First-principles data

HSE06 predicts that Cs2Tl3I5 (C2/m) has a mean distance from I to its 2 nearest neighbours of 3.481 Å.
r2SCAN predicts that Br4 I2 Pb1 Th1 (Cc, monoclinic) has a mean distance from I to its 2 nearest neighbours of 3.136 Å and a mean distance from Br to its 2 nearest neighbours of 2.963 Å.
r2SCAN+D3(BJ) gives Bi2 Br5 I1 (P1, triclinic) a mean distance from I to its 2 nearest neighbours of 3.054 Å.
r2SCAN gives K2C4N4IBr (C2/m) a mean distance from I to its 2 nearest neighbours of 2.267 Å and a mean distance from Br to its 2 nearest neighbours of 2.110 Å.